EAM (force field) run on CuPtAg4 (C2/m) (remark: without LO-TO splitting) finished: highest-frequency Γ mode without LO–TO splitting = 204 cm⁻¹
DFT-PBEsol run on Na2CrOCl5 (Cm) (remark: doubtful) finished: average electron effective mass = 7.16 m0
r2SCAN+rVV10 run on Ti2PdTe3Se3 (R3), on the lattice of PdPt2Te3Se3 (remark: without LO-TO splitting) finished: highest-frequency Γ mode without LO–TO splitting = 251 cm⁻¹
PBEsol+DMFT run on Ca2NiPtGa (Cm) finished: maximum PM-phase persistent d-shell moment = 0.037 Bohr magnetons, maximum equal-time d-shell moment = 0.931 Bohr magnetons, quasi-particle mass in units of the bare band mass = 1.087
DFT-PBEsol run on RhCuTe4 (P2/m) finished: theoretical Eg = 0.0 eV
r2SCAN+D3(BJ) run on HfSi2S6 (P-31m) finished: average electron effective mass = 0.54 m0
HSEsol run on Ta2Sn (I4/mmm) finished: near-Fermi-level density of states (DOS, window half-width ≈ 0.2 eV) = 0.316 states/eV per atom, average Fermi velocity = 6.459 10⁵ m/s
DFT-PBEsol run on InAl3Sb3As (P3m1) finished: atomic volume = 29 Å^3/atom
DFT (LDA) run on strontium nitride bromide (R3m) (remark: doubtful: it includes the strain energy of another functional's geometry) finished: formation energy = -1.6 eV atom⁻¹
PET-OMAD-S (machine-learned potential) run on HfZr4Cu (P4/mmm), on the lattice of HfZr4Ag (remark: without LO-TO splitting) finished: highest-frequency Γ mode without LO–TO splitting = 149 cm⁻¹
HISS run on BaSrMgB2O6 (Cm) finished: theoretical Eg^dir = 7.433 eV
LAK run on HfTiNbN3 (I4mm), at 1.5 GPa finished: near-Fermi-level density of states (DOS, window half-width ≈ 0.2 eV) = 0.309 states/eV per atom